Calculated properties

1. dried a-SiO2 slab with a free OH coverage of 1.4 nm⁻² and strained Si exposed at the surface, N atom (bonded to H, C and N) of intact adsorbed 1,2,4-triazole, adsorbed at an areal density of 0.69/nm²: PBEsol ΔSCF on r2SCAN+rVV10 geometries (remark: not checked against measurements; one small patch, and a learned potential made the glass; the surface is metastable, as it has a lower form; less sure, as electrons probably drifted into a level that the hole pulls down) core-level N 1s binding-energy shift (relative to N bonded to H, C and N in gaseous triazole) 1.39 eV
2. bare Ru(0001), N atom (bonded to 2 C and Si, and to Ru of the surface; one of 3 alike) of intact adsorbed SiH(NMe2)3, coverage 0.99 per nm²: r2SCAN ΔSCF on r2SCAN+rVV10 geometries (remark: not checked against measurements; at best metastable, as a reacted form is lower) ΔEB(N 1s) relative to gas-phase 3DMAS (N bound to 2 C and Si), with Φ of the adsorbate-free surface added to the adsorbate's EB 0.98 eV, initial-state part of the N 1s shift (relative to N bonded to 2 C and Si in gaseous SiH(NMe2)3, after adding the adsorbate-free surface's work function) 3.58 eV, final-state (screening) part of the N 1s shift (relative to N bonded to 2 C and Si in gaseous SiH(NMe2)3, after adding the adsorbate-free surface's work function) -2.60 eV
3. Si (silicon), interstitial nitrogen (N_i), charge -1, atom: N with 2 Si at 1.64 Å, part of the defect: HSE06 ΔSCF on r2SCAN geometries (remark: such values missed their lab check; one k-point can split like atoms by about 0.3 eV) N 1s core-level binding energy shift relative to substitutional N on the Si site in charge state -1 -2.54 eV
4. GaN (gallium nitride), defect pair of interstitial hydrogen and a vacancy on the nitrogen sublattice (H_i–V_N), charge 0, atom: N with 4 Ga at 1.92 to 1.96 Å, 3.3 Å from the defect: PBEsol ΔSCF on r2SCAN geometries (remark: such values missed their lab check) N 1s core-level shift (CLS) referenced to the ideal bulk crystal -0.35 eV
5. β-Si3N4(0001) with 6.0 NH2 and 6.0 NH per nm², N atom (in C6H16HfN2; bonded to 2 C and Hf; one of 2 alike) of the adsorbed product of the step N-H* + N-Hf(NEtMe)3* → (N)2Hf(NEtMe)2* + HNEtMe (earlier: Hf(NEtMe)4 binds at N-H and loses NEtMe as HNEtMe), coverage 0.67 per nm²: PBEsol ΔSCF on r2SCAN+rVV10 geometries (remark: not checked against measurements; the product may have lower forms) binding-energy offset of the N 1s photoemission line from that of N bonded to one Hf and 2 C in Hf(NMeEt)4 gas -1.29 eV
6. Si3N4 on polar-face Al0.25Ga0.75N, N atom (bonded to 2 Si at 1.70 to 1.72 Å and 1 Al at 1.85 Å; 1.0 Å into the amorphous Si3N4 from the interface at the metal face (0001) of Al0.25Ga0.75N) in a stack: PBEsol ΔSCF on HSE06 geometries (remark: atoms' shifts narrowly missed their lab check; one small model of the interface; includes this model's interface dipole) core-level shift (CLS) of N 1s from its mean binding energy at interior sites of the Al0.25Ga0.75N -0.15 eV, N 1s BE shift due to initial-state effects, relative to the average BE inside the Al0.25Ga0.75N -0.78 eV, core-hole screening contribution to the N 1s shift with respect to the average line in the interior of the Al0.25Ga0.75N 0.63 eV
7. Si3N4 on GaN(1-100), N atom (bonded to 4 Ga at 1.95 to 2.00 Å; 1.6 Å into the GaN from the interface) in a stack: HSE06 ΔSCF (remark: atoms' shifts narrowly missed their lab check; one small model of the interface) core-level shift (CLS) of N 1s from its mean binding energy at interior sites of the GaN -0.05 eV
8. wurtzite AlN in P63mc, interstitial Al, charge +3, atom: N with 5 Al at 1.87 to 2.15 Å, 2.1 Å from the defect: r2SCAN ΔSCF (remark: such values missed their lab check) N 1s core-level shift (CLS) referenced to the ideal bulk crystal 2.30 eV, N 1s initial-state CLS vs. defect-free bulk 2.45 eV, final-state relaxation contribution to the N 1s BE shift from the perfect-lattice value -0.15 eV
9. monoclinic HfO2 in P21/c, N on O's site next to Sn on Hf's site, charge -1, on the O site with 4 Hf at 2.14 to 2.25 Å, atom: N with 1 Sn at 2.06 Å, 3 Hf at 2.15 to 2.21 Å and 1 O at 2.57 Å, part of the defect: r2SCAN ΔSCF (remark: such values missed their lab check) N 1s core-level binding energy shift relative to substitutional N on the O site in charge state -1 0.35 eV, initial-state term of ΔEB(N 1s) (reference: N on the O site, defect charge -1) 0.43 eV, core-hole screening contribution to the N 1s binding-energy shift with respect to substitutional N_O with charge -1 -0.08 eV
10. hexagonal La2O3 in P-3m1, N on O's site next to interstitial H, charge 0, on the O site with 6 La at 2.73 Å, atom: N with 1 H at 1.02 Å, 6 La at 2.68 to 2.88 Å and 6 O at 3.11 to 3.18 Å, part of the defect: r2SCAN ΔSCF (remark: such values missed their lab check) N 1s core-level binding energy shift relative to substitutional N on the O site in charge state -1 1.58 eV, initial-state term of ΔEB(N 1s) (reference: N on the O site, defect charge -1) 1.08 eV, core-hole screening contribution to the N 1s binding-energy shift with respect to substitutional N_O with charge -1 0.50 eV
11. (0001)-oriented α-Al2O3 with its surface hydroxylated to 15.3 bridging OH per nm², N atom (in C9H24HfN3; bonded to 2 C and Hf; one of 3 alike) of the adsorbed product of the step O-H* + Hf(NEtMe)4 → O-Hf(NEtMe)3* + HNEtMe, adsorbed at an areal density of 0.73/nm²: r2SCAN ΔSCF on r2SCAN+rVV10 geometries (remark: not checked against measurements; the product may have lower forms) binding-energy offset of the N 1s photoemission line from that of N bonded to one Hf and 2 C in Hf(NMeEt)4 gas -1.54 eV, N 1s binding energy shift excluding final-state screening, with respect to N bonded to 2 C and Hf in gas-phase TEMAHf -0.89 eV, final-state contribution to the N 1s core-level shift relative to N bonded to 2 C and Hf in gas-phase Hf(NEtMe)4 -0.65 eV
12. sinoite (disilicon dinitride oxide), defect pair of interstitial hydrogen and an oxygen antisite on the nitrogen site (H_i–O_N), charge 0, atom: N with 3 Si at 1.70 to 1.71 Å, 4.1 Å from the defect: r2SCAN ΔSCF (remark: such values missed their lab check) N 1s core-level shift (CLS) referenced to the ideal bulk crystal -0.19 eV, N 1s initial-state CLS vs. defect-free bulk -0.27 eV, final-state relaxation contribution to the N 1s BE shift from the perfect-lattice value 0.08 eV